PdCu/Ga₂AsP(001) contact | r2SCAN with HSE06 band edges (remark: this method failed its lab check) | n-type Schottky barrier: 1.07 eV | p-type Schottky barrier: 0.73 eV
tetragonal HfSiS(001)/tetragonal sodium octafluoroprotactinate(V) (001) stack | r2SCAN+rVV10 with HSE06 band edges (remark: this method failed a lab check: a barrier's change between two metals on one substrate) | n-type Schottky barrier: 3.21 eV | p-type Schottky barrier: 3.09 eV
lanthanum scandate (001) (orthorhombic perovskite structure)–AgMg(110) interface | r2SCAN+rVV10 with HSE06 band edges | n-type Schottky barrier: 1.82 eV
Ge_Si substitutional impurity at the NiSi₂(111)∥Si(111) interface, type-B orientation, incorporated dose: 1.95x10^14 at/cm2 | r2SCAN meta-GGA (remark: an idealized interface; this method failed its lab check) | electron barrier height: 0.68 eV | valence-band Schottky barrier: 0.10 eV
tetragonal platinum manganese (101)/rhombohedral calcium stannate (0001) stack | r2SCAN+rVV10 with HSE06 band edges (remark: this method failed a lab check: a barrier's change between two metals on one substrate) | n-type Schottky barrier: 0.22 eV | p-type Schottky barrier: 4.58 eV
tantalum diboride/c-BN(110) contact | r2SCAN with HSE06 band edges (remark: this method failed its lab check) | n-type Schottky barrier: 3.15 eV | p-type Schottky barrier: 2.63 eV
Ca-terminated calcium zirconate (010) (orthorhombic perovskite structure)–cobalt(0001) interface | r2SCAN+rVV10 with HSE06 band edges | n-type Schottky barrier: 1.92 eV
trigonal Sb₂Te(0001)/orthorhombic lanthanum borate (011) stack | r2SCAN+rVV10 with HSE06 band edges (remark: this method failed a lab check: a barrier's change between two metals on one substrate) | n-type Schottky barrier: 4.81 eV | p-type Schottky barrier: 1.93 eV
nickel monosilicide/silicon(001) contact, with Se segregated at the interface | r2SCAN with HSE06 band edges (remark: this method failed its lab check) | n-type Schottky barrier: 0.33 eV | p-type Schottky barrier: 0.79 eV
tantalum trialuminide/boron phosphide (110) contact | r2SCAN with HSE06 band edges (remark: this method failed its lab check) | n-type Schottky barrier: 1.29 eV | p-type Schottky barrier: 0.66 eV
vanadium nitride/aluminum phosphide (001) contact | r2SCAN with HSE06 band edges (remark: this method failed a lab check: a barrier's change between two contacts on one III–V crystal; this method failed a lab check: a barrier's change between two nitrides or other such compounds on Si or Ge) | n-type Schottky barrier: 1.06 eV | p-type Schottky barrier: 1.20 eV
barium monosilicide/silicon(111) contact | r2SCAN with HSE06 band edges (remark: this method failed its lab check) | n-type Schottky barrier: 0.55 eV | p-type Schottky barrier: 0.57 eV
ZrAg/β-Ga₂O₃(100) contact | r2SCAN with HSE06 band edges (remark: this method failed its lab check) | n-type Schottky barrier: 0.02 eV | p-type Schottky barrier: 4.17 eV
Pm-3m NiAl(110) on P-1 In4Sn3O12(001) | r2SCAN+rVV10 with HSE06 band edges (remark: this method failed a lab check: a barrier's change between two metals on one substrate) | n-type Schottky barrier: -0.49 eV | p-type Schottky barrier: 3.27 eV
NbRh3 on GaAs(110) | r2SCAN with HSE06 band edges (remark: this method failed its lab check) | n-type Schottky barrier: 0.62 eV | p-type Schottky barrier: 0.61 eV
tetragonal Nb₄O₅(100)/cubic gallium phosphide (110) stack | r2SCAN+rVV10 with HSE06 band edges (remark: this method failed a lab check: a barrier's change between two metals on one substrate) | n-type Schottky barrier: 1.14 eV | p-type Schottky barrier: 1.07 eV
HfW₂/gallium arsenide (001) contact | r2SCAN with HSE06 band edges (remark: this method failed its lab check) | n-type Schottky barrier: 0.61 eV | p-type Schottky barrier: 0.62 eV
niobium disilicide/cadmium sulfide (101̄0) contact | r2SCAN with HSE06 band edges (remark: this method failed a lab check: a barrier's change between two contacts on one III–V crystal; this method failed a lab check: a barrier's change between two nitrides or other such compounds on Si or Ge) | n-type Schottky barrier: 0.07 eV | p-type Schottky barrier: 2.09 eV
Ca on β-Ga2O3(100) | r2SCAN with HSE06 band edges (remark: this method failed its lab check) | n-type Schottky barrier: 0.12 eV | p-type Schottky barrier: 4.06 eV
P4/mbm Hf3Si2(100) on P21/c SrNb2O6(101) | r2SCAN+rVV10 with HSE06 band edges (remark: this method failed a lab check: a barrier's change between two metals on one substrate) | n-type Schottky barrier: 0.24 eV | p-type Schottky barrier: 4.27 eV
germanium monosulfide monolayer/cadmium(0001) interface | r2SCAN+rVV10 with HSE06 band edges (remark: this method failed a lab check: a barrier's change between two contacts, against spectra) | n-type Schottky barrier: 0.741 eV | p-type Schottky barrier: 1.659 eV
YIr/α-Ga₂O₃(0001) contact | r2SCAN with HSE06 band edges (remark: this method failed its lab check) | n-type Schottky barrier: 0.35 eV | p-type Schottky barrier: 4.28 eV
YGa₆/indium arsenide (001) contact | r2SCAN with HSE06 band edges (remark: this method failed its lab check) | n-type Schottky barrier: -0.51 eV | p-type Schottky barrier: 0.76 eV
Y2C on InP(001) | r2SCAN with HSE06 band edges (remark: this method failed its lab check) | n-type Schottky barrier: -0.22 eV | p-type Schottky barrier: 1.56 eV